Simulation summary

CuGaGe2P4 (I-42m) by HSE06 → computed least direct gap 0.95 eV
RhTaO4 (I41md) by HSE06 → computed least direct gap 2.76 eV
KNa2BP2 (C2/m) by r2SCANh → computed least direct gap 2.94 eV, density 1.72 g/cm³
BiTaOF6 (Pnma) by HSE06 → computed least direct gap 6.17 eV, computed band gap with spin-orbit coupling 5.40 eV
LiPS2 (Cc) by r2SCAN → computed least direct gap 1.43 eV
La2MgZrO6 (R-3) by r2SCAN → computed least direct gap 4.86 eV
CsTlF2 (C2/c) by HSE06 → computed least direct gap 4.72 eV
GaBr3Cl6 (R-3) by HSE06 → computed least direct gap 2.94 eV
Zn2SbBF4 (Pna21) by HSE06 → computed least direct gap 3.45 eV
Li3BiS3 (Pmn21) by HSE06 → computed least direct gap 1.35 eV
ScAlO3 (R3c) by HSE06 → computed least direct gap 6.80 eV
Na2Ag2Br3Cl (P4/mmm) by PBEsol → computed least direct gap 2.66 eV